Calculated properties

Task: estimate the r2SCAN+rVV10 result for a substrate-free ZrO2 film with a thickness of 8 cation layers, cut parallel to the (110) plane of the polar Pca21 crystal (c as the polar axis, uptake of 4 H2O per surface in a 37 Å² cell) (remark: not checked against measurements).
Answer: ratio of mid-film to bulk polar displacement along the bulk polar direction 94 %, magnitude of the in-plane cation off-centering relative to the anions at the slab center 0.273 Å and magnitude of the out-of-plane cation–anion polar displacement at the film center 0.000 Å

Q: What does RPBE on r2SCAN+rVV10 geometries give for Cr adatom (single atom) on defect-free freestanding graphene (remark: not checked against measurements; assumes that the spin changes freely)?
A: The penetration barrier through the sheet from the landing site is 7.08 eV.

Q: What does B2GP-PLYP-D3(BJ)//ωB97X-D3(BJ) give for the gas-phase ion-pair formation e⁻ + Ti(NMe2)2(OH) → Ti(NMe2)(OH)⁺ + NMe2⁻ + e⁻ (remark: not checked against measurements)?
A: The thermodynamic threshold energy at 0 K is 9.25 eV.

Q: What does DFT-r2SCAN give for V_O near the a-Al2O3/a-In3GaZn2O8 interface (2.6 Å into the amorphous In3GaZn2O8 from interface 1, total charge +1, reaction: H in the O vacancy → the vacancy + H on a nearby anion) (remark: one path at one site in one model; an end point may not be fully relaxed; may include a change elsewhere in the stack; more than one step, with one saddle converged; not checked against measurements)?
A: The energy barrier from the initial state to the transition state is 1.29 eV.